r²SCAN gives the Sc2PdAg (110) surface (Fm-3m) (7.0 Å thick film) a mean distance to the nearest neighbour of 2.801 Å, a distance between the film's outermost nuclei of 4.728 Å and a shortest distance between two atoms of 2.665 Å.

r²SCAN gives the SrMg4Ga2 (100) surface (Cmmm) (11.3 Å thick film) a mean distance to the nearest neighbour of 2.801 Å, a distance between the film's outermost nuclei of 9.324 Å and a shortest distance between two atoms of 2.487 Å.

r²SCAN predicts that the Ti4Nb3Pt2 (10-10) surface (P-3m1) (7.7 Å thick film) has a mean distance to the nearest neighbour of 2.614 Å, a distance between the film's outermost nuclei of 6.245 Å and a shortest distance between two atoms of 2.526 Å.

PBEsol gives a (10-10) slab of Ti3In3Al2 (thickness t ≈ 13 Å (ordered-cell indices), Ga substitution at the outermost Al sites) a mean distance to the nearest neighbour of 2.740 Å, a height between the outermost atoms of 11.04 Å and a distance from a replaced site to the nearest atom of the rest of the film of 2.599 Å.

PBEsol gives a (001) slab of Ca2CdO3 (≈10-Å-thick layer, film plane {110} in the underlying cubic frame, outermost Ca exchanged for Mg) a mean distance to the nearest neighbour of 2.169 Å, a height between the outermost atoms of 8.007 Å and a distance from a replaced site to the nearest atom of the rest of the film of 2.018 Å.

r²SCAN gives the iridium (0001) surface (R-3m) (13.3 Å thick film) a mean distance to the nearest neighbour of 2.680 Å, a distance between the film's outermost nuclei of 10.96 Å and a shortest distance between two atoms of 2.670 Å.

r²SCAN gives the Ti3Nb (010) surface (Amm2) (7.9 Å thick film) a mean distance to the nearest neighbour of 2.706 Å, a distance between the film's outermost nuclei of 6.053 Å and a shortest distance between two atoms of 2.655 Å.

r²SCAN gives the La3ZnN (11-20) surface (R-3c) (3.5 Å thick film) a mean distance to the nearest neighbour of 2.516 Å, a distance between the film's outermost nuclei of 1.916 Å and a shortest distance between two atoms of 2.302 Å.

HSE06 predicts that the (11-20) surface of MgYCuP2 (P3m1) (8.0 Å film) has a mean distance to the nearest neighbour of 2.489 Å, a distance between the film's outermost nuclei of 6.154 Å and a shortest distance between two atoms of 2.350 Å.

r²SCAN gives the VCoNi2Si5 (010) surface (Imm2) (5.7 Å thick film) a mean distance to the nearest neighbour of 2.292 Å, a distance between the film's outermost nuclei of 3.950 Å and a shortest distance between two atoms of 2.217 Å.

r²SCAN predicts that the CuAlGe (110) surface (F-43m) (4.1 Å thick film) has a mean distance to the nearest neighbour of 2.455 Å, a distance between the film's outermost nuclei of 2.161 Å and a shortest distance between two atoms of 2.429 Å.

r²SCAN gives the Ag2ClBr (110) surface (I-42d) (4.2 Å thick film) a mean distance to the nearest neighbour of 2.527 Å, a distance between the film's outermost nuclei of 3.117 Å and a shortest distance between two atoms of 2.465 Å.

r²SCAN predicts that the Cu5Al (10-10) surface (P-62m) (15.3 Å thick film) has a mean distance to the nearest neighbour of 2.503 Å, a distance between the film's outermost nuclei of 13.88 Å and a shortest distance between two atoms of 2.457 Å.

PBEsol predicts that a (100) slab of Ta4Rh5 (≈8-Å-thick layer, film plane {110} in the underlying cubic frame, outermost Rh exchanged for Co) has a mean distance to the nearest neighbour of 2.492 Å, a height between the outermost atoms of 7.009 Å and a distance from a replaced site to the nearest atom of the rest of the film of 2.427 Å.

PBEsol predicts that the (001) surface of Fe2Ir (Cmcm) (8.0 Å film) (remark: not the ground state; doubtful) has a mean distance to the nearest neighbour of 2.506 Å, a distance between the film's outermost nuclei of 6.114 Å and a shortest distance between two atoms of 2.497 Å.

r²SCAN predicts that the (100) surface of W5Mo (C2/m) (4.7 Å film) has a mean distance to the nearest neighbour of 2.621 Å, a distance between the film's outermost nuclei of 2.897 Å and a shortest distance between two atoms of 2.595 Å.

r²SCAN predicts that the (010) surface of PdNiSn (P21/m) (9.4 Å film) has a mean distance to the nearest neighbour of 2.566 Å, a distance between the film's outermost nuclei of 7.715 Å and a shortest distance between two atoms of 2.493 Å.

r²SCAN predicts that the Ru2GeSi (100) surface (P21) (9.5 Å thick film) has a mean distance to the nearest neighbour of 2.434 Å, a distance between the film's outermost nuclei of 8.094 Å and a shortest distance between two atoms of 2.381 Å.

r²SCAN predicts that the Cs2TcBr4I2 (100) surface (I4/mmm) (3.9 Å thick film) has a mean distance to the nearest neighbour of 2.814 Å, a distance between the film's outermost nuclei of 3.568 Å and a shortest distance between two atoms of 2.521 Å.

PBEsol predicts that the MnFe2CoPt2 (110) surface (P4mm) (5.6 Å thick film) has a mean distance to the nearest neighbour of 2.505 Å, a distance between the film's outermost nuclei of 4.041 Å and a shortest distance between two atoms of 2.326 Å.

r²SCAN predicts that the (110) surface of ScAu (Pm-3m) (4.7 Å film) has a mean distance to the nearest neighbour of 2.757 Å, a distance between the film's outermost nuclei of 2.388 Å and a shortest distance between two atoms of 2.757 Å.

PBEsol gives the (110) surface of HfIrCoIn (F-43m) (9.0 Å film) a mean distance to the nearest neighbour of 2.603 Å, a distance between the film's outermost nuclei of 7.361 Å and a shortest distance between two atoms of 2.514 Å.

r²SCAN gives the Ta4NbC4 (001) surface (I4/m) (4.4 Å thick film) a mean distance to the nearest neighbour of 2.149 Å, a distance between the film's outermost nuclei of 2.501 Å and a shortest distance between two atoms of 2.135 Å.

rVV10 predicts that a sheet of HoSI (Pmmn) (1 layer) (remark: doubtful: the cells may be in different spin or electronic states, so their differences needn't come from the stated change) has a mean distance to the nearest neighbour of 2.832 Å and a lattice constant b of 5.339 Å.